{"compound": "C28H34CdN6O10", "space_group": "P-1", "method": "r²SCAN+rVV10", "bandgap pressure coefficient αP [meV/GPa]": -71.2, "theoretical volume deformation potential of the band gap aV [eV]": 1.27, "theoretical volume deformation potential of the minimum direct band gap [eV]": 1.25, "bulk modulus −V(∂P/∂V) [GPa]": 17.8}
{"compound": "AgCF3O3S", "space_group": "R-3", "method": "r²SCAN+rVV10", "bandgap pressure coefficient αP [meV/GPa]": 50.8, "theoretical volume deformation potential of the band gap aV [eV]": -0.83, "theoretical volume deformation potential of the minimum direct band gap [eV]": -0.89, "bulk modulus −V(∂P/∂V) [GPa]": 16.4}
{"compound": "Ca2O6RuSn", "space_group": "P2_1/c", "method": "r2SCAN meta-GGA", "bandgap pressure coefficient αP [meV/GPa]": 0.5, "theoretical volume deformation potential of the band gap aV [eV]": -0.09, "theoretical volume deformation potential of the minimum direct band gap [eV]": 0.29, "d ln M/d ln V": 0.21, "bulk modulus −V(∂P/∂V) [GPa]": 173}
{"compound": "N12P6SeZn4", "space_group": "I-43m", "method": "r2SCAN meta-GGA", "bandgap pressure coefficient αP [meV/GPa]": 49.1, "theoretical volume deformation potential of the band gap aV [eV]": -8.15, "theoretical volume deformation potential of the minimum direct band gap [eV]": -8.66, "bulk modulus −V(∂P/∂V) [GPa]": 166}
{"compound": "ZnNb4Te8", "space_group": "F-43m", "method": "r²SCAN+rVV10", "bandgap pressure coefficient αP [meV/GPa]": -43.4, "theoretical volume deformation potential of the band gap aV [eV]": 2.54, "d ln M/d ln V": 5.59, "bulk modulus −V(∂P/∂V) [GPa]": 58.5}
{"compound": "Ca4S5Sn", "space_group": "I4/mmm", "method": "r2SCAN meta-GGA", "bandgap pressure coefficient αP [meV/GPa]": -56.4, "theoretical volume deformation potential of the band gap aV [eV]": 3.42, "theoretical volume deformation potential of the minimum direct band gap [eV]": 3.42, "bulk modulus −V(∂P/∂V) [GPa]": 60.7}
{"compound": "α-CuN2O6", "method": "r2SCAN meta-GGA", "bandgap pressure coefficient αP [meV/GPa]": -34.4, "theoretical volume deformation potential of the band gap aV [eV]": 0.55, "theoretical volume deformation potential of the minimum direct band gap [eV]": 0.53, "d ln M/d ln V": 0.01, "bulk modulus −V(∂P/∂V) [GPa]": 15.9}
{"compound": "C14H18", "space_group": "P2_1/c", "method": "r²SCAN+rVV10", "bandgap pressure coefficient αP [meV/GPa]": -72.2, "theoretical volume deformation potential of the band gap aV [eV]": 0.84, "theoretical volume deformation potential of the minimum direct band gap [eV]": 0.12, "bulk modulus −V(∂P/∂V) [GPa]": 11.6}
{"compound": "CaCoO6Te", "space_group": "C2", "method": "r²SCAN+U", "bandgap pressure coefficient αP [meV/GPa]": -12.4, "theoretical volume deformation potential of the band gap aV [eV]": 1.34, "theoretical volume deformation potential of the minimum direct band gap [eV]": 1.18, "d ln M/d ln V": 0.64, "bulk modulus −V(∂P/∂V) [GPa]": 108}
{"compound": "NaMnF4", "space_group": "P21/c", "method": "r²SCAN+U", "bandgap pressure coefficient αP [meV/GPa]": -43.7, "theoretical volume deformation potential of the band gap aV [eV]": 2.37, "theoretical volume deformation potential of the minimum direct band gap [eV]": 2.21, "d ln M/d ln V": 0.05, "bulk modulus −V(∂P/∂V) [GPa]": 54.2}
{"compound": "trigonal Ge4Sb2Te7", "method": "r²SCAN+rVV10", "bandgap pressure coefficient αP [meV/GPa]": -176, "theoretical volume deformation potential of the band gap aV [eV]": 6.85, "theoretical volume deformation potential of the minimum direct band gap [eV]": 6.85, "bulk modulus −V(∂P/∂V) [GPa]": 38.9}
{"compound": "As4Ca5", "space_group": "Cmce", "method": "r²SCAN+rVV10", "bandgap pressure coefficient αP [meV/GPa]": -28.8, "theoretical volume deformation potential of the band gap aV [eV]": 1.49, "theoretical volume deformation potential of the minimum direct band gap [eV]": 0.58, "bulk modulus −V(∂P/∂V) [GPa]": 51.8}
{"compound": "Bi2In4S9", "space_group": "P-3c1", "method": "r2SCAN meta-GGA", "bandgap pressure coefficient αP [meV/GPa]": 16.9, "theoretical volume deformation potential of the band gap aV [eV]": -1.28, "theoretical volume deformation potential of the minimum direct band gap [eV]": -1.62, "bulk modulus −V(∂P/∂V) [GPa]": 75.9}
{"compound": "Ba2Bi2O13Si4", "space_group": "C2/c", "method": "r2SCAN meta-GGA", "bandgap pressure coefficient αP [meV/GPa]": 34.2, "theoretical volume deformation potential of the band gap aV [eV]": -2.18, "theoretical volume deformation potential of the minimum direct band gap [eV]": -1.34, "bulk modulus −V(∂P/∂V) [GPa]": 63.6}
{"compound": "Ca5CoO6", "space_group": "C2/m", "method": "r²SCAN+U", "bandgap pressure coefficient αP [meV/GPa]": -7.8, "theoretical volume deformation potential of the band gap aV [eV]": 0.98, "theoretical volume deformation potential of the minimum direct band gap [eV]": 0.85, "d ln M/d ln V": -0.02, "bulk modulus −V(∂P/∂V) [GPa]": 125}
{"compound": "Br6InMnSc", "space_group": "P312", "method": "r²SCAN+U+rVV10", "bandgap pressure coefficient αP [meV/GPa]": -305, "theoretical volume deformation potential of the band gap aV [eV]": 5.32, "theoretical volume deformation potential of the minimum direct band gap [eV]": 5.55, "d ln M/d ln V": 0.02, "bulk modulus −V(∂P/∂V) [GPa]": 17.5}
{"compound": "GeIn2S", "space_group": "I-42d", "method": "r²SCAN+rVV10", "bandgap pressure coefficient αP [meV/GPa]": 91.9, "theoretical volume deformation potential of the band gap aV [eV]": -5.00, "theoretical volume deformation potential of the minimum direct band gap [eV]": -5.00, "bulk modulus −V(∂P/∂V) [GPa]": 54.4}
{"compound": "Al4SnO7", "space_group": "Pmn21", "method": "r2SCAN meta-GGA", "bandgap pressure coefficient αP [meV/GPa]": 3.4, "theoretical volume deformation potential of the band gap aV [eV]": -0.17, "theoretical volume deformation potential of the minimum direct band gap [eV]": -1.13, "bulk modulus −V(∂P/∂V) [GPa]": 51.8}
{"compound": "GeLa3S6", "space_group": "Cmc2_1", "method": "r²SCAN+rVV10", "bandgap pressure coefficient αP [meV/GPa]": -31.2, "theoretical volume deformation potential of the band gap aV [eV]": 1.82, "theoretical volume deformation potential of the minimum direct band gap [eV]": 0.71, "d ln M/d ln V": 0.76, "bulk modulus −V(∂P/∂V) [GPa]": 58.4}
{"compound": "Ga2GeS", "space_group": "I-42d", "method": "r2SCAN meta-GGA", "bandgap pressure coefficient αP [meV/GPa]": 105, "theoretical volume deformation potential of the band gap aV [eV]": -6.76, "theoretical volume deformation potential of the minimum direct band gap [eV]": -6.76, "bulk modulus −V(∂P/∂V) [GPa]": 64.6}
{"compound": "C13H9NO4", "space_group": "P-1", "method": "r²SCAN+rVV10", "bandgap pressure coefficient αP [meV/GPa]": -114, "theoretical volume deformation potential of the band gap aV [eV]": 1.64, "theoretical volume deformation potential of the minimum direct band gap [eV]": 1.38, "bulk modulus −V(∂P/∂V) [GPa]": 14.4}
{"compound": "Ba2O11Te2V2", "space_group": "P2_1/m", "method": "r2SCAN meta-GGA", "bandgap pressure coefficient αP [meV/GPa]": -26.4, "theoretical volume deformation potential of the band gap aV [eV]": 1.19, "theoretical volume deformation potential of the minimum direct band gap [eV]": 1.03, "bulk modulus −V(∂P/∂V) [GPa]": 44.9}
{"compound": "BCaF5", "space_group": "C2/c", "method": "r2SCAN meta-GGA", "bandgap pressure coefficient αP [meV/GPa]": 114, "theoretical volume deformation potential of the band gap aV [eV]": -1.01, "theoretical volume deformation potential of the minimum direct band gap [eV]": -1.01, "bulk modulus −V(∂P/∂V) [GPa]": 8.8}
{"compound": "NaErP2S6", "space_group": "P-1", "method": "r2SCAN meta-GGA", "remark": "4f levels left out", "bandgap pressure coefficient αP [meV/GPa]": -15.0, "theoretical volume deformation potential of the band gap aV [eV]": 0.44, "bulk modulus −V(∂P/∂V) [GPa]": 29.2}
{"compound": "Al3NO3", "space_group": "Pnma", "method": "r2SCAN meta-GGA", "bandgap pressure coefficient αP [meV/GPa]": 40.9, "theoretical volume deformation potential of the band gap aV [eV]": -9.60, "theoretical volume deformation potential of the minimum direct band gap [eV]": -9.60, "bulk modulus −V(∂P/∂V) [GPa]": 235}
{"compound": "Mn2O3", "space_group": "C2/c", "method": "r²SCAN+U", "bandgap pressure coefficient αP [meV/GPa]": -17.1, "theoretical volume deformation potential of the band gap aV [eV]": 2.67, "theoretical volume deformation potential of the minimum direct band gap [eV]": 2.71, "d ln M/d ln V": 0.23, "bulk modulus −V(∂P/∂V) [GPa]": 156, "experiment": "Mn2O3 (phase not stated): bulk modulus = 169.1 GPa"}
{"compound": "CFKMnO3", "space_group": "P-6c2", "method": "r²SCAN+U", "bandgap pressure coefficient αP [meV/GPa]": 1.6, "theoretical volume deformation potential of the band gap aV [eV]": -0.08, "theoretical volume deformation potential of the minimum direct band gap [eV]": -0.35, "d ln M/d ln V": 0.05, "bulk modulus −V(∂P/∂V) [GPa]": 51.9}
{"compound": "CaSn2SrTe4", "space_group": "P2/m", "method": "r²SCAN+rVV10", "bandgap pressure coefficient αP [meV/GPa]": -21.7, "theoretical volume deformation potential of the band gap aV [eV]": 0.91, "theoretical volume deformation potential of the minimum direct band gap [eV]": 0.91, "bulk modulus −V(∂P/∂V) [GPa]": 41.9}
{"compound": "Ag3TaTe4", "space_group": "P-43m", "method": "r²SCAN+rVV10", "bandgap pressure coefficient αP [meV/GPa]": -31.7, "theoretical volume deformation potential of the band gap aV [eV]": 0.71, "theoretical volume deformation potential of the minimum direct band gap [eV]": 0.50, "bulk modulus −V(∂P/∂V) [GPa]": 22.4}
{"compound": "CuO6TeZn2", "space_group": "P2_1/c", "method": "r2SCAN meta-GGA", "bandgap pressure coefficient αP [meV/GPa]": 11.8, "theoretical volume deformation potential of the band gap aV [eV]": -1.50, "theoretical volume deformation potential of the minimum direct band gap [eV]": -1.43, "d ln M/d ln V": 0.01, "bulk modulus −V(∂P/∂V) [GPa]": 127}
{"compound": "Ba2TmNbO6", "space_group": "Fm-3m", "method": "r2SCAN meta-GGA", "remark": "4f levels left out", "bandgap pressure coefficient αP [meV/GPa]": 15.3, "theoretical volume deformation potential of the band gap aV [eV]": -2.38, "theoretical volume deformation potential of the minimum direct band gap [eV]": -2.38, "bulk modulus −V(∂P/∂V) [GPa]": 155}
{"compound": "O8VW2Y", "space_group": "P2/c", "method": "r²SCAN+U", "bandgap pressure coefficient αP [meV/GPa]": -4.9, "theoretical volume deformation potential of the band gap aV [eV]": 0.85, "theoretical volume deformation potential of the minimum direct band gap [eV]": -0.75, "d ln M/d ln V": 0.22, "bulk modulus −V(∂P/∂V) [GPa]": 174}